{"compound": "thermal ALD of Ru on Ru(0001) using RuCp2/NH3/H2 cycles", "system": "doses: 10 Pa for 2 s then 100 Pa for 10 s then 100 Pa for 10 s, with 5 s purges", "method": "a mean-field microkinetic model on optB88-vdW//rev-vdW-DF2 (worse than guessing on published processes)", "remark": "this model missed its lab check; the model has no sink for the precursor's carbon, so any that stays limits growth; self-limited growth, with solid C favoured", "net Ru growth per cycle at 400 °C [atoms/nm²]": 0.39}